Simulation summary

compound & space group & system & method & remark & formation enthalpy [eV/atom] \\
\hline
La$_{3}$YSn$_{4}$ & Cm & - & r2SCAN meta-GGA & - & -0.89 \\
MgAg$_{2}$SiTe$_{2}$S$_{2}$ & C2 & - & r2SCAN meta-GGA & - & -0.53 \\
Ba$_{6}$Zn$_{6}$Ge$_{3}$Sn$_{2}$Si & P-62m & - & PET-MAD-S 1.6 (machine-learned potential) & - & -0.60 \\
Sc$_{2}$TaNbO$_{8}$ & Cm & - & DFT-LDA & doubtful: it includes the strain energy of another functional's geometry & -3.49 \\
Li$_{8}$Rh$_{4}$Al$_{3}$Ga & P-43m & - & LAK & - & -0.49 \\
YFeF$_{6}$ & C2/m & - & HSE06 hybrid DFT & doubtful: it includes the strain energy of another functional's geometry & -3.41 \\
HfZrTi2O8 & P2 & - & r2SCAN meta-GGA & - & -3.60 \\
Cd$_{4}$SiGeSe$_{8}$ & Amm2 & - & r2SCAN meta-GGA & - & -0.61 \\
Nb$_{3}$Te$_{2}$ & I4/mmm & two-dimensional crystal, 1-layer-thick film & rev-vdW-DF2 & - & -0.27 \\
Hf$_{4}$Ta$_{4}$MnRu$_{7}$ & P-43m & - & SevenNet-l3i5 (machine-learned potential) & - & -0.56 \\
BaAu2GaAl & I-4m2 & - & r2SCAN meta-GGA & - & -0.63 \\
Sc$_{3}$PdAl$_{3}$Si$_{2}$ & P-62m & - & DFT (PBEsol) & - & -0.84 \\
LaRhNiSnSb & P4/nmm & - & r2SCAN+rVV10 & doubtful: it includes the strain energy of another functional's geometry & -0.83 \\
Sr$_{2}$Au$_{3}$Zn$_{4}$Sn & P-4m2 & - & r2SCAN+D3(BJ)-ATM & - & -0.51 \\
SnSiGe$_{2}$C & Cm & - & r2SCAN meta-GGA & - & 0.48 \\
Ti$_{3}$MoIr & Cmcm & - & r2SCAN meta-GGA & - & -0.56 \\